formula & space group & system & method & result \\
\hline
TiMoCo4 & F-43m & +0.5% uniaxial strain along [111] & PBEsol & lattice parameter a 6.555 Å; D_calc 8.951 g/cm3; mean nearest-neighbour (NN) spacing 2.442 Å; minimum first-shell coordination distance d_min of Co 2.304 Å; distance from Co to its farthest first-shell neighbor 2.331 Å; average transverse strain -0.129 % \\
CdO4Pb3 & P4mm, #99 & cell parameters taken from CdSn3O4 & PBE+D3(BJ) & mh* (harmonic average over directions) 0.904 m_0 \\
CGe4Si3 & Cm, #8 & biaxially strained by -1.2% in the (001) plane & r2SCAN & lattice parameter a 13.66 Å; lattice constant b 3.712 Å; c 6.477 Å; D_calc 4.371 g/cm3; mean nearest-neighbour (NN) spacing 2.170 Å; minimum first-shell coordination distance d_min of Si 1.947 Å \\
HfN6Ti2W3 & P3m1, #156 & - & vdW-DF & theoretical energy band gap 0.00 eV \\